First-principles data

O vacancy in the vicinity of the a-HfO2/a-La2O3 interface, d = 5.8 Å from interface 2 into a-La2O3, local coordination 4 × La by HSE06 (remark: one site in one model; this method missed its lab check) → isotropic La-139 hyperfine coupling of the atom with the most spin (charge state +1) 351.1 MHz